Computed values

Task: estimate the r2SCAN on HSE06 geometries result for the point defect Re_{Hf} in monoclinic hafnia in P21/c (charge +2, spin 1/2, about C1 symmetry, nucleus: O with 1 Re at 2.00 Å and 3 Hf at 2.20 to 2.33 Å, 2.0 Å from the atom with the most spin) (remark: in a test radical the isotropic part was over 25% off the all-electron value).
Answer: isotropic ¹⁷O hyperfine coupling a -4.09 MHz and axial ¹⁷O hyperfine coupling b (A∥ = a + 2b) -5.31 MHz

Task: estimate the hybrid DFT (HSE06) result for the (F_{O}–Ca_{Al}) defect complex in sapphire (aluminum oxide) (charge +1, spin 1/2, about C1 symmetry, nucleus: O with 3 Al at 1.86 to 1.95 Å, 1 O at 2.12 Å and 1 Ca at 2.13 Å, 2.12 Å from the atom with the most spin).
Answer: isotropic ¹⁷O hyperfine coupling a -69.7 MHz, axial ¹⁷O hyperfine coupling b (A∥ = a + 2b) -71.7 MHz, quadrupole coupling eQVzz/h of ¹⁷O -6.63 MHz, field-gradient asymmetry η 0.25, net spin on the atom (in its Voronoi cell) 0.428 electrons and net s spin on the atom (in its PAW sphere) 0.011 electrons

Q: What does hybrid DFT (HSE06) give for the point defect In_{Zr} in monoclinic zirconium dioxide in P21/c (charge +1, spin 1, about C1 symmetry, nucleus: O with 3 Zr at 2.10 to 2.17 Å and 1 O at 2.32 Å, 5.07 Å from the atom with the most spin) (remark: a lower, rearranged state exists)?
A: The isotropic ¹⁷O hyperfine coupling a is -24.2 MHz, the axial ¹⁷O hyperfine coupling b (A∥ = a + 2b) is -24.2 MHz, the quadrupole coupling eQVzz/h of ¹⁷O is -4.59 MHz, the field-gradient asymmetry η is 0.26, the net spin on the atom (in its Voronoi cell) is 0.297 electrons and the net s spin on the atom (in its PAW sphere) is 0.008 electrons.